Task: estimate the ωB97M-V/SMD//B3LYP-D4 result for the InN model cluster InCl₂(H₂O)-NHIn(OH)₂(H₂O) at the third transition state of its indium–nitrogen bond cleavage by H₃PO₄ in aqueous medium (3 further explicit waters, etchant at 1 mol/L, a path on which the metal first binds the new group; at this point: In-N breaks, In-O breaks and H transfer).
Answer: In-N Wiberg bond order (bond to the leaving group) 0.12, intrinsic atomic orbital charge on the central In 1.30 e and intrinsic atomic orbital charge on the leaving N -1.01 e